{"compound": "GaGe8As", "space_group": "Imm2", "method": "HSE06", "volume [Å³ per atom]": 23.0}